Compound; Case; Method; Remark; Energy of the heaped or upright form less the flat-lying form [eV]
cluster of 5 Mg atoms on the bare InP(110) surface; prior to any reaction with the substrate; r²SCAN+rVV10; "this method missed its lab check; a larger cell may hold a lower, longer shape; the flat form isn't level"; 0.86
Nb_5 cluster on the clean Ti-terminated TiN(111) surface; prior to any reaction with the substrate; DFT (PBEsol); "the same calculation in r2SCAN+rVV10 missed its lab check; includes a change of the slab's own moment; the slab's magnetism may be an artefact"; 1.01
5-atom Sn cluster on the Rh(111) surface; prior to any reaction with the substrate; r²SCAN+rVV10; "this method missed its lab check; the program warned about an electronic state; the slab's magnetism may be an artefact"; 1.91
6-atom Pd cluster on the Ag(111) surface; prior to any reaction with the substrate; RPBE; "the same calculation in r2SCAN+rVV10 missed its lab check; rests on an intact structure that is metastable against reacting with the surface"; 0.57
a 2-atom Ir cluster on bare monoclinic ZrO2(-111); unreacted with the surface; DFT (PBEsol); "the same calculation in r2SCAN+rVV10 missed its lab check; rests on an intact structure that is metastable against reacting with the surface; the heaped form may be barely stable, or a saddle"; 1.98
cluster of 6 Mn atoms on the bare RuAl(110) surface; prior to any reaction with the substrate; DFT (PBEsol); the same calculation in r2SCAN+rVV10 missed its lab check; 1.17
cluster of 5 Pt atoms on a single layer of 1T-PtSe2; prior to any reaction with the substrate; r²SCAN+rVV10; "this method missed its lab check; rests on an intact structure that is metastable against reacting with the surface"; -0.78
a 4-atom Mn cluster on α-cristobalite SiO2(101) with 2.4 OSiMe3 and 2.4 OH per nm²; unreacted with the surface; HSE06+D3(BJ)//r²SCAN+rVV10; "the same calculation in r2SCAN+rVV10 missed its lab check; may include a change of the surface itself; an atom lies within the surface; rests on an intact structure that is metastable against reacting with the surface; the flat form may be barely stable, or a saddle; its magnetic state differs between methods; the flat form isn't level"; -1.47